According to r²SCAN, a neutral Sc-on-Zr antisite (next to 5 Mg, 1 Sc and 6 Zr) in Mg3ScZr2 (space group C2/m) (36-atom cell) has a density of states within about 0.4 eV of the Fermi level of 0.883 states/eV per atom.

At the r²SCAN level, the point defect Ge_{Ga} in MAX-phase Ta2GaC (sublattice concentration 1/8) shows a density of states within about 0.4 eV of the Fermi level of 0.353 states/eV per atom.